Simulation summary

Ga4AuPd2 in C2/m | r2SCAN | E_f: -0.4 eV atom⁻¹
Pt3Rh13 in Amm2 | r2SCAN | E_f: 0.0 eV atom⁻¹
Ca4Au9Al13 in P-6m2 | r2SCAN | E_f: -0.6 eV atom⁻¹
YCaKBr6 in P-31c | r2SCAN+rVV10 | E_f: -2.2 eV atom⁻¹
KCuFeP2O8 in P21/c | r2SCAN+U | E_f: -2.2 eV atom⁻¹
LiAlSbS4 in Imma | r2SCAN | E_f: -0.9 eV atom⁻¹
AlNi3Si in C2/m | r2SCAN | E_f: -0.5 eV atom⁻¹
U2LiNa3Te6 in C2/m | r2SCAN+rVV10 | E_f: -1.1 eV atom⁻¹
GaSr2Si in P21/m | r2SCAN | E_f: -0.5 eV atom⁻¹
Zr3Li5S8 in R-3m | r2SCAN | E_f: -1.7 eV atom⁻¹
PuMnNaBr6 in P-31c | r2SCAN+U+rVV10 | E_f: -1.7 eV atom⁻¹
La2OSeF2 in P63/m | r2SCAN | E_f: -3.8 eV atom⁻¹
PdSrO2 in Cmme | r2SCAN | E_f: -1.8 eV atom⁻¹
V4FeO12 in P1 | r2SCAN+U | E_f: -2.0 eV atom⁻¹
AcNaFr2I6 in Fm-3m | r2SCAN+rVV10 | E_f: -1.7 eV atom⁻¹
Mg31CuO32 in P4/mmm | r2SCAN+U | E_f: -3.0 eV atom⁻¹
In in Cmcm | r2SCAN | E_f: 0.0 eV atom⁻¹
SrNaRb2Cl5 in Cmc21 | r2SCAN+rVV10 | E_f: -2.4 eV atom⁻¹
Cs4RuO5 in C2 | r2SCAN | E_f: -1.4 eV atom⁻¹
NiCu5Zn in Cm | r2SCAN | E_f: 0.0 eV atom⁻¹
IrRu5Ti6 in Immm | r2SCAN | E_f: -0.9 eV atom⁻¹
SrBaH4 in P4/mmm | r2SCAN | E_f: -0.6 eV atom⁻¹
SnY8Sb5 in I-4 | r2SCAN+rVV10 | E_f: -1.2 eV atom⁻¹
PaCeSe4 in P4/mmm | r2SCAN+rVV10 | E_f: -1.8 eV atom⁻¹